According to LAK, V_N in the a-SiO2/TiN(001) stack (two TiN(001) electrodes, O excess of 1.7 nm⁻²) (4.2 Å into the electrode, measured from interface 1, bonded to 6×Ti, 8.6×10¹³/cm²) (remark: one site in one model; only its sign was checked against measurements) has a ΔΦ_e, positive for increasing effective work function of 0.00 eV.
According to HSE06, vacant O site near the boundary between non-crystalline HfO2 and non-crystalline InGaZnO4 (layer: amorphous HfO2, distance from interface 2: 5.6 Å, bonded atoms: 3 Hf, Fermi level: VBM of a-InGaZnO4, reference: O2 molecules) (remark: one site in one model; the defect moves or rebonds away from this site; a lower structure may be missing; not checked against measurements) has a ΔH_f (q = +2) of -3.40 eV.
At the r2SCAN level, Pb on Si's site in beta-Si3N4 (P63/m) (net spin 0 μB at charge 0 and 1 μB at charge -1) (remark: one charge is never the lowest (negative U); such energies were too low in their lab check) shows a classical (Franck-Condon) emission energy for radiative electron capture at charge 0 of 0.85 eV, a vertical photoionisation energy for electron release from charge state -1 of 2.69 eV, a vertical optical emission energy, defect to valence band, charge -1 before capture of 2.30 eV and a vertical optical ionization energy, hole to the valence band, initial charge state 0 of 4.14 eV.
At the HISS level, N_O in a-In2O3 (O site, originally CN = 3 with r(O–In) = 2.09, 2.14, 2.17 Å) (remark: a learned potential made the glass; not checked against measurements, and a related check on crystals missed; one site in one model) shows a reaction energy for filling the oxygen vacancy with ½N2 (charge state +2 → -1, Fermi level at the CBM, negative if favorable) of 2.13 eV.
At the transition-state theory on rev-vdW-DF2//r²SCAN+rVV10 level, the reaction Ru(tmm)(CO)3 → C7H5O3Ru* + H* (by C-H scission; Ru(tmm)(CO)3 = tricarbonyl(trimethylenemethane)ruthenium) at a full inhibitor layer of trimethylamine (bound by NMe3 → C3H8N* + ½ H2; 3.2 per nm²), less one molecule per cell, on bare Ru(0001) surface (10 Pa gas pressure, 1.57 nm² cell) (remark: not checked against measurements; from a constrained structure, not a true saddle; other bonds change too; the rate leaves out the wait in a deeper state, so may be far too fast; the top may be a constrained point on the way into the layer; with estimated vibrations) shows an Arrhenius activation energy for reaction from the adsorbed state (250 °C) of 0.35 eV, a decadic logarithm of the rate coefficient in s⁻¹ for reaction out of the adsorbed state at 250 °C of 9.5, a common logarithm of the rate coefficient for the reverse process (per second) at 250 °C of -15.6 and a lg of the reactive collision probability at the surface at 250 °C of -2.9.
According to r²SCAN+rVV10, polar orthorhombic HfO2 (space group 29) with cation-site Ca at 6.25% and compensating O vacancies on 3.12% of the O sublattice ((111) growth plane, -2% biaxial strain, disorder represented by a single quasi-random Hf30Ca2O62 supercell) has a mean Born dynamical charge of Ca of 2.56 e, a mean Born dynamical charge of Hf of 5.14 e and a mean Born dynamical charge of O of -2.57 e.
According to PBEsol, Mg/V co-substituted wurtzite AlN with cation-site fractions of 25% Mg and 12.5% V (no applied stress, one SQS realization with cell contents Al30Mg12V6N48) (remark: the same calculation in r2SCAN+rVV10 missed its lab check; the gap is narrow, which makes responses unsure) has a kt² of 10.7 %.
At the r²SCAN+rVV10 level, a C atom (bonded to 3 H and C; C-C 1.54 Å) of intact adsorbed GaEt3 on bare a-InGaZnO4 (surface coverage 0.86 nm⁻²) (remark: one small patch, and a learned potential made the glass; partly dissociated, with a bond stretched by over 18%; at best metastable, as a reacted form is lower) shows a shortest C–H bond length of 1.09 Å, a longest C–H bond length of 1.11 Å and a height along the surface normal, measured from the adsorbate-free slab's topmost heavy atom of 0.7 Å.
At the RPBE on rescaled r²SCAN geometries level, an unsupported nanowire of diameter 1.28 nm with its axis along [010], made of orthorhombic NiSi (Pnma, orthorhombic) (modeled as a periodic Ni18Si18 cell of 36 atoms) (remark: this method missed its lab check on elements' work functions) shows an electron work function of 4.46 eV.
According to B2GP-PLYP-D3(BJ)//ωB97X-D3(BJ), the gas-phase dissociative electron attachment e⁻ + GaMe2(iPr) → GaMe(iPr) + CH3⁻ (remark: not checked against measurements) has a thermochemical threshold at 0 K of 3.20 eV.
At the RPBE//rev-vdW-DF2 level, surface decomposition of CH3C(CH2)NH2* to CH2C(CH2)NH2* + H* on the Al termination of θ-CuAl2(001) (remark: not checked against measurements) shows an energy of reaction with all species adsorbed separately of 0.50 eV.
According to a collision-limit estimate on PBE0-D3(BJ), the gas-phase reaction SnMe3(SiMe3) → SnMe3 + SiMe3 (remark: not checked against measurements) has a log₁₀ of the upper-bound high-pressure-limit rate coefficient in s⁻¹ at 200 °C of -11.6, a log₁₀ of the upper-bound high-pressure-limit rate coefficient in s⁻¹ at 300 °C of -6.3 and a log₁₀ of the upper-bound high-pressure-limit rate coefficient in s⁻¹ at 400 °C of -2.5.